First-principles data

formula & case & method & remark & O 1s binding energy shift without final-state effects, relative to the O average in the defect-free film [eV] & initial-state chemical shift of the O 1s XPS binding energy from the same atom's defect-free value [eV] \\
\hline
a-InGaZnO$_{4}$ obtained at a quenching rate of 3 K ps⁻¹ & O atom (bonded to 3 In and 1 Zn; 2.91 Å from the defect) at interstitial H (charge -1; as H on metal; nearest metals In at 1.9 Å, Zn at 1.9 Å, Zn at 2.5 Å, In at 3.2 Å and In at 3.3 Å) & r2SCAN meta-GGA & not checked against measurements; a learned potential made the glass; usually not the lowest form at this charge; includes a lasting rearrangement of the glass; without the cell's charged background, about 0.2 eV higher per unit of positive charge; with the core hole its sign may differ & 0.00 & -0.06 \\